compound	space group	system	method	remark	result
bare RuAl (110) substrate	-	surface Ru atom (bonded to 6 Al and 4 Ru, and to I of the adsorbate; 0.1 Å above the adsorbate-free surface's top heavy atom; one of 2 alike) beside intact adsorbed SiH2I2, adsorption density 1.00 nm⁻²	PBEsol ΔSCF on r2SCAN+rVV10 geometries	its lab check passed, but had no case like this; at best metastable, as a reacted form is lower	core-level Ru 3d5/2 binding-energy shift (relative to the substrate's own line) 0.11 eV
Ru(PF3) adsorbed on the Ru (0001) facet	-	-	rev-vdW-DF2	a bond is so stretched that an adsorbate may be little more than its pieces; a ligand is bound by another atom than usual	net Bader charge on the adsorbate -0.09 e; work function change on adsorption (one adsorbate per 1.02 nm²) -0.19 eV; highest harmonic wavenumber of the adsorbate 801 cm-1
gas-phase reaction SiCl(CH3)3 + C6H5OH → Si(CH3)3(OC6H5) + HCl	-	second reactant: a molecular model of a phenolic hydroxyl; surface modeled: an oxidised carbon mask, or a resist	ωB97X-D3(BJ)	-	activation entropy at 298 K and 1 bar (from separated reactants, singlet path) -181.6 J/(mol K); zero-point contribution to the activation enthalpy (from separated reactants, singlet path) 4.7 kJ/mol
gaseous BMe2(O2CH)⁻	-	doublet, anion of: (formato)dimethylborane	ωB97X-D3(BJ)	the ion is at best metastable	B-C distance (center to ligand) 1.623 Å; B-O distance (center to ligand) 1.547 Å; C-B-C angle 115 degrees; smallest C-B-O angle 112 degrees; largest C-B-O angle 114 degrees; O-B-O angle 87 degrees
fluorinated bixbyite Y2O3(111), with 3.1 F per nm²	-	reaction Y(acac)2* + F* → Y vacancy + YF(acac)2(g) at a top Y atom (originally bonded to 3 O and 3 F), 1.94 nm² cell	rev-vdW-DF2//r2SCAN+rVV10	not checked against measurements; a state may be metastable	desorption energy of the etch product 6.15 eV
ferroelectric orthorhombic hafnium(IV) oxide	-	oxygen vacancy (V_O), O site surrounded by 4 Hf atoms averaging 2.18 Å away, m_tot(q = 0) = 0 μB, m_tot(q = -1) = 1 μB	HSE06	such values missed their lab check	emission width at 0 K (hole capture at charge -1) 0.47 eV
CaAuGa	Pnma	structure optimized with r2SCAN, axes chosen so that c > a > b	LAK	-	ballistic conductance per area (across the (111) plane) 0.414 ×10¹⁵ S/m²
alpha-quartz silicon(IV) oxide	P3221	defect pair of an interstitial copper atom and an aluminum-on-silicon substitution (Cu_i–Al_Si), charge +1, spin 1/2, about C1 symmetry, nucleus: O with 1 Si at 1.64 Å, 1 Al at 1.81 Å and 1 Cu at 1.99 Å, 1.99 Å from the atom with the most spin	HSE06	-	isotropic ¹⁷O hyperfine coupling a -44.7 MHz; axial ¹⁷O hyperfine coupling b (A∥ = a + 2b) -14.3 MHz; quadrupole coupling eQVzz/h of ¹⁷O 4.67 MHz; field-gradient asymmetry η 0.54; net spin on the atom (in its Voronoi cell) 0.077 electrons; net s spin on the atom (in its PAW sphere) 0.006 electrons
[WOF5]⁻ in aqueous solution	-	octahedral, spin multiplicity 1	B3LYP-D4/C-PCM with no outer waters	-	shortest bond length from W to F 1.898 Å; longest bond length from W to F 1.995 Å; bond length from W to oxo 1.717 Å
Y5Ir2	C2/c	relaxed using the r2SCAN functional, b the shortest axis and a the longest	PBEsol	-	mean Fermi velocity 1.98 ×10⁵ m/s
gas-phase reaction HfI4 + Si(CH3)(OSiH3)3 → Hf(CH3)I3 + SiI(OSiH3)3	-	second reactant: a molecular model of a methyl; surface modeled: a low-k organosilicate	transition-state theory with Eckart tunneling on ωB97M-V//ωB97X-D3(BJ)	not checked against measurements; another of the model's groups binds in the highest saddle, which may lie too low	log10 of the reaction probability per collision (100 °C, high-pressure limit) -25.6; log10 of the reaction probability per collision (200 °C, high-pressure limit) -21.7; log10 of the reaction probability per collision (300 °C, high-pressure limit) -19.1; log10 of the reaction probability per collision (400 °C, high-pressure limit) -17.3
GaN (gallium mononitride)	P63mc	Al substituting for Ga at an a-type threading edge dislocation (TED), Burgers vector 1/3⟨11-20⟩, line along [0001], glide plane (1-100), core structure: 8 ring, one defect per 10.4 Å of line	r2SCAN	this method missed its lab check in Si; the clean core has a lower form, which was corrected for; the core shifts or is rebuilt, so it depends on the defects' spacing	binding energy to the dislocation (positive if they attract, charge 0) 0.21 eV